First-principles data

Compound	System	Method	Remark	RA_doped − RA_clean [fΩ m²]	Specific resistance [fΩ m²]	⟨R⟩, average electron reflection probability [%]	Landauer conductance per unit area [×10¹⁵ S/m²]
Mn at the Σ9 (221)[1-10] symmetric tilt grain boundary in fcc Rh	substituting for Rh, 2.31 solute atoms per nm²	r2SCAN + Landauer transport	this method missed its lab check on pure metals' clean boundaries; what a magnetic solute adds depends strongly on the functional; may not be converged	0.093	0.497	52.9	1.064
Cu at the Σ5 (310)[001] symmetric tilt boundary in body-centred cubic W	substituting for W, 3.15 solute atoms per nm²	LAK + Landauer transport	the same calculation in r2SCAN missed its lab check on pure metals' clean boundaries; may not be converged	0.39	1.68	56.3	0.3350
Mg solute at the fcc Ir Σ3 (112)[1-10] STGB	substituting for Ir, 2.76 solute atoms per nm²	PBEsol + Landauer transport	the same calculation in r2SCAN missed its lab check on pure metals' clean boundaries; may not be converged	0.207	0.770	60.8	0.7894
Ta on Ti sites of the (131) twin boundary in the C54 polymorph of TiSi2	1.37 solute atoms per nm², with a the shortest axis and c the longest	r2SCAN + Landauer transport	this method missed its lab check on pure metals' clean boundaries; the solute hardly binds there; the solute's site lies off the boundary plane; may not be converged	0.040	1.98	55.3	0.2791
Co in the Σ17 (410)[001] symmetrical tilt grain boundary of fcc Cu	substituting for Cu, 3.79 solute atoms per nm²	PBEsol + Landauer transport	the same calculation in r2SCAN missed its lab check on pure metals' clean boundaries; the functionals differ widely on the added resistance; what a magnetic solute adds depends strongly on the functional; may not be converged	0.265	0.393	30.9	0.7868
Mn substituting for Al at the Σ5 (310)[001] symmetric tilt grain boundary in θ-CuAl2	2.2 solute atoms per nm²	PBEsol + Landauer transport	the same calculation in r2SCAN missed its lab check on pure metals' clean boundaries; may include another fault beside the boundary; what a magnetic solute adds depends strongly on the functional; may not be converged	0.2	0.647	38.2	0.5907
Ti substituting for Sc at the Σ11 (113)[1-10] symmetric tilt grain boundary in L12 Al3Sc	0.9 solute atoms per nm²	r2SCAN + Landauer transport	this method missed its lab check on pure metals' clean boundaries; may not be converged	-0.020	1.72	49.5	0.2887
Sc at the Σ5 (310)[001] symmetric tilt boundary in body-centred cubic Mo	substituting for Mo, 6.37 solute atoms per nm²	LAK + Landauer transport	the same calculation in r2SCAN missed its lab check on pure metals' clean boundaries; may not be converged	1.05	1.75	67.5	0.3850
Mn solute at the (20-21)[1-210] STGB in hcp Ru	substituting for Ru, 1.39 solute atoms per nm²	LDA + Landauer transport	the same calculation in r2SCAN missed its lab check on pure metals' clean boundaries; what a magnetic solute adds depends strongly on the functional; may not be converged	0.054	0.521	43.9	0.8425